First-principles data

At the r²SCAN level, AgScP2O7 (P21/c) shows a mass-specific isochoric heat capacity at 298 K of 0.559 J g⁻¹ K⁻¹.